Simulation summary

Within r2SCAN+U+rVV10, MnAgNaI4 [I-4] is found to have a formation enthalpy of -0.8 eV atom⁻¹.
Within r2SCAN+rVV10, Pd3K6Br4Cl8 [Amm2] is found to have a Cl 3p electron count per atom (filled states) of 5.6 and a Cl 3p-band center vs. VBM (occupied states) of -2.58 eV.
CrB-type PtTh was studied in DFT-r2SCAN, where its average volume per atom equals 25 Å^3/atom.
Within r2SCAN+U, CoZnSrF6 [P-31c] is found to have a J_s of 0.27 T.
Within r2SCAN+rVV10, MnYKSe3 [Cmcm] is found to have a K 3p electron count per atom (filled states) of 6.0, a K 3p-band center vs. VBM (occupied states) of -13.44 eV, an Y 4d electron count per atom (filled states) of 1.8, a Mn 3d electron count per atom (filled states) of 5.4, a Mn 3d-band center vs. VBM (occupied states) of -2.52 eV and a Se 4p electron count per atom (filled states) of 4.9.
Within DFT-r2SCAN, Al3AuPd2Hf3 [P-62m] is found to have a Hf 5d electron count per atom (filled states) of 2.9, a hafnium 5d band centre (filled states only, Fermi level at zero) of -2.41 eV, a Pd 4d electron count per atom (filled states) of 9.1, a palladium 4d band centre (filled states only, Fermi level at zero) of -4.14 eV, an Au 5d electron count per atom (filled states) of 9.4 and a gold 5d band centre (filled states only, Fermi level at zero) of -6.39 eV.
Within DFT-r2SCAN, Cs2Mo4O13 [P-1] is found to have an average volume per atom of 17 Å^3/atom.
Zr8Te2S [C2/m] was studied in DFT-r2SCAN, where its 4d-projected local density of states at the Fermi level per eV per zirconium atom equals 0.76, its 5s-projected local density of states at the Fermi level per eV per tellurium atom equals 0.010, its 5p-projected local density of states at the Fermi level per eV per tellurium atom equals 0.068 and its 3p-projected local density of states at the Fermi level per eV per sulfur atom equals 0.053.
Hg2IBr3 [Pmm2] was studied in r2SCAN+rVV10, where its in-plane electron mass equals 0.23 m0, its conduction-band density-of-states effective mass equals 0.24 m0, its conduction band effective density of states N_c at 300 K equals 3e+18 cm^-3, its energy separation to the next conduction band equals 1.37 eV, its hole eff. mass equals 1.3 m0 and its intralayer hole effective mass equals 0.93 m0.
Nd2CN2S2 [C2/m] was studied in DFT-r2SCAN, where its electron mass 7° off the a-axis equals 0.85 m0, its electron mass parallel to the b-axis equals 1.2 m0 and its electron effective mass in a direction tilted 7 degrees from the perpendicular to the ab plane equals 1.5 m0.
NpCs2I4Cl2 [C2/m] was studied in r2SCAN+rVV10, where its energy separation to the next valence band of the same spin equals 0.04 eV.
Within DFT-r2SCAN, Nb2Ti4C3Sb3 [C2/c] is found to have a worst-axis ρ_0λ of 21.8 ×10⁻¹⁶ Ω m².
Within DFT-r2SCAN, Re2SbO6 [C2/c] is found to have a worst-axis ρ_0λ of 366 ×10⁻¹⁶ Ω m².
Within r2SCAN shifted to the HSE06 gap, GdO2H2Cl [P2_1/m] is found to have a n_∞ of 1.80, a clamped-ion dielectric permittivity ε(∞) of 3.24, a RI at 589 nm of 1.82, a birefringence in the long-wavelength limit of 0.039, a birefringence at a wavelength of 589 nm of 0.041 and a V_d of 58.
Within DFT-r2SCAN, Eu2K5Si4O13F [P2_1/m] is found to have an effective valence band density of states (300 K) of 5.9e+20 cm^-3, an energy separation to the next valence band of the same spin of 0.00 eV and a magnitude of the VBM offset between spin channels of 0.37 eV.
Within DFT-r2SCAN, FeY2B10 [Pbam] is found to have a real part of the relative permittivity at 633 nm of 12 and an imaginary part of the dielectric constant at a wavelength of 633 nm of 11.
Ru2Mn5Cr [C2] was studied in DFT-r2SCAN, where its average volume per atom equals 14 Å^3/atom.
Within r2SCAN+U shifted to the HSE06 gap, ThMn2O6 [C2/m] is found to have a refractive index at 15° from [001] at a wavelength of 589 nm of 2.44, a n(589 nm) at 44° from the a axis of 2.49 and a n_b(589 nm) of 3.25.
Within DFT-r2SCAN, Cu5CaGe2 [Immm] is found to have a shortest Cu–Ge distance of 2.35 Å and a shortest Ca–Ge distance of 3.00 Å.
Na4BrCl3 [Pm-3m] was studied in r2SCAN shifted to the HSE06 gap, where its n_∞ equals 1.61, its clamped-ion dielectric permittivity ε(∞) equals 2.58, its RI at 589 nm equals 1.63, its V_d equals 45, its lowest photon energy with direct absorption coefficient α_dir ≥ 1 μm⁻¹ equals 6.20 eV and its computed absorption onset energy minus bandgap equals 0.01 eV.
Within DFT-r2SCAN, CrYO4F [C2/m] is found to have a m_e* of 2.20 m0.
CdCu3Cl8 [C2/m] was studied in r2SCAN+rVV10, where its in-plane electron mass equals 2.2 m0, its conduction-band density-of-states effective mass equals 10 m0, its conduction band effective density of states N_c at 300 K equals 8e+20 cm^-3, its CB1–CB2 separation within the CBM spin channel equals 0.00 eV, its hole eff. mass equals 2.5 m0 and its intralayer hole effective mass equals 1.7 m0.
Within DFT-r2SCAN, Sn4Pt3MgLa2 [P-4m2] is found to have a 5d-projected local density of states at the Fermi level per eV per lanthanum atom of 0.51, a 4f-projected local density of states at the Fermi level per eV per lanthanum atom of 0.10, a 5d-projected local density of states at the Fermi level per eV per platinum atom of 0.20, a 5s-projected local density of states at the Fermi level per eV per tin atom of 0.041 and a 5p-projected local density of states at the Fermi level per eV per tin atom of 0.32.
BiZrHfAs [P-3m1] was studied in DFT-r2SCAN, where its formation enthalpy equals -0.8 eV atom⁻¹.
GaMgN [P4/nmm] was studied in DFT-r2SCAN, where its real part of the relative permittivity at 633 nm equals -2.2 and its imaginary part of the dielectric constant at a wavelength of 633 nm equals 1.9.
Within DFT-r2SCAN, Sn6Ru4Mg [I-42m] is found to have a mean Mg Bader volume of 8.2 Å3, a mean Ru Bader volume of 20.9 Å3 and a mean Sn Bader volume of 22.9 Å3.
Within DFT-r2SCAN, Zn3AuPd2 [P4/mmm] is found to have a plasma energy ħω_p of 7.26 eV, a Fermi-surface rms average of v_F of 10.4 ×10⁵ m/s, a ρ_0 × λ of 10.4 ×10⁻¹⁶ Ω m², a lowest free-carrier plasma energy of 6.87 eV, a maximum plasma frequency of 7.99 eV and a ρλ along the most favorable axis of 9.56 ×10⁻¹⁶ Ω m².
Sr4GeSi3 [Pmm2] was studied in DFT-r2SCAN, where its bulk elastic modulus equals 46 GPa.
SrLaGa4 [P6/mmm] was studied in DFT-r2SCAN, where its 4d-projected local density of states at the Fermi level per eV per strontium atom equals 0.22, its 5d-projected local density of states at the Fermi level per eV per lanthanum atom equals 0.54, its 4f-projected local density of states at the Fermi level per eV per lanthanum atom equals 0.053, its 4s-projected local density of states at the Fermi level per eV per gallium atom equals 0.004 and its 4p-projected local density of states at the Fermi level per eV per gallium atom equals 0.19.
C28H34N8O8S2 [P-1] was studied in r2SCAN+rVV10 shifted to the HSE06 gap, where its n (λ = 589 nm, E at 22° to b) equals 1.60, its n(589 nm) at 33° from the a axis equals 1.76 and its refractive index at 31° from [001] at a wavelength of 589 nm equals 2.03.
Within DFT-r2SCAN, YMg2Pd5 [I4/mmm] is found to have an elastic tensor component C11 of 177 GPa, an elastic tensor component C12 of 83.4 GPa, an elastic tensor component C13 of 102 GPa, an elastic tensor component C33 of 156 GPa, an elastic tensor component C44 of 65.3 GPa and an elastic tensor component C66 of 61.0 GPa.
Ca3NiSi3 [C2/m] was studied in DFT-r2SCAN, where its elastic tensor component C44 equals 35.9 GPa, its elastic tensor component C55 equals 40.3 GPa, its elastic tensor component C66 equals 32.0 GPa, its elastic tensor component C15 equals -16.5 GPa, its elastic tensor component C25 equals 10.4 GPa and its elastic tensor component C35 equals -12.1 GPa.